DFT results

* Co2CO (P-6m2, hexagonal): PBEsol+U magnetization M 0.89 Bohr magnetons per atom
* AuAgHg2 (Fm-3m): MACE-MPA-0 (machine-learned potential) heat of formation 0.09 eV per atom